Within DFT (r2SCAN), a film, in (111) orientation, of titanium trialuminide (TiAl$_{3}$) (thickness of about 9 Å, with substitution of the outermost Al by Pt) is found to have a density of states within about 0.2 eV of the Fermi level of 0.632 states/eV per atom. Bi substituting for Mo in Ti4MoC4N in R-3m (1 in 4) was studied in DFT (r2SCAN), where its density of states within about 0.4 eV of the Fermi level equals 0.329 states/eV per atom.